Calculated properties

## CoPdZrO₆ (space group #13)
r²SCAN+U results
formation energy per atom: -1.66 eV atom⁻¹

## Na2MgSc2Te5 (space group P3m1)
r²SCAN+rVV10 results
formation energy per atom: -1.31 eV atom⁻¹